Simulation summary

single As vacancy near where HfO2 meets the In-terminated (001) face of InAs, IF 1, upper cation-terminated (001) InAs face against HfO2, depth 1.9 Å in InAs, NN: 4 In / HSE06 (remark: one site in one model; one charge is only metastable; this method missed its lab check) / transition level above valence band of InAs (+3/+2): 0.33 eV / transition level below conduction band of InAs (+3/+2): -0.08 eV / transition level above valence band of amorphous HfO2 (+3/+2): 2.81 eV / transition level below conduction band of amorphous HfO2 (+3/+2): 2.75 eV